Calculated properties

Calculations on CuSb2Y6 (P-62m, No. 189) with r²SCAN+rVV10 yield a logarithmic derivative of the magnetic moment with respect to volume of 0.59 and a bulk modulus of 63.9 GPa.
Calculations on AlMnRuW (F-43m, No. 216) with r²SCAN yield a mean net atomic charge of W from Bader analysis of 0.40 e, a mean net atomic charge of Mn from Bader analysis of -0.39 e, a mean net atomic charge of Ru from Bader analysis of -1.95 e and a mean net atomic charge of Al from Bader analysis of 1.94 e.
Calculations on AuSTe2Y4 (P2/m, No. 10) with r²SCAN+rVV10 yield a cell volume per atom of 26 Å³ per atom.
Calculations on BaTaRuAs2 (I-4m2) with r²SCAN yield a resistivity × MFP, worst axis of 102 ×10⁻¹⁶ Ω m².
Calculations on BaFe2F7 (P21/c) with r²SCAN+U yield a mean net atomic charge of Ba from Bader analysis of 1.77 e, a mean net atomic charge of Fe from Bader analysis of 1.87 e and a mean net atomic charge of F from Bader analysis of -0.79 e.
Calculations on Co2RhTa (P4/mmm, No. 123) with r²SCAN yield an electric field gradient V_zz at Ta of 2.18 ×10²¹ V/m², an EFG asymmetry parameter η at the Ta site of 0.00, a magnitude of the Ta quadrupole coupling constant of 167 MHz, a highest Ta NQR frequency of 35.9 MHz, an electric field gradient V_zz at Co of 4.42 ×10²¹ V/m² and an EFG asymmetry parameter η at the Co site of 0.39.
With HSE, we obtain for H2Mg5O6 (P-3m1, No. 164) a computed direct band gap of 6.01 eV and a computed energy gap including spin-orbit interaction of 6.00 eV.
With r²SCAN+U, we obtain for CrKO8S2 (P-3, No. 147) an energy separation between the spin-up and spin-down valence band maxima of 0.71 eV and an E_CBM(opposite spin) − E_CBM of 0.78 eV.
With r²SCAN+rVV10, we obtain for AsAu2PRb4 (Amm2, No. 38) a CBM effective mass of 0.35 m_0.
With r²SCAN, we obtain for AgLaO12P4 (P2_1/c, No. 14) an electron DOS effective mass of 0.64 m_0, a 300 K effective density of conduction-band states N_C of 1.3e+19 cm^-3, an energy separation between the two lowest conduction bands of 0.38 eV, a m*_DOS,h of 25 m_0, a valence-band effective DOS at 300 K of 3.2e+21 cm^-3 and an energy spacing of the two uppermost valence bands of 0.00 eV.
Calculations on Br2Cl4Cs2Pt (I4/mmm, No. 139) with r²SCAN+rVV10 yield an energy spacing of the two uppermost valence bands of 0.00 eV.
Calculations on NiSnYb (Pnma, No. 62) with r²SCAN yield a real part of the dielectric function at 633 nm of -1.7 and a dielectric loss factor ε″ at 633 nm wavelength of 16.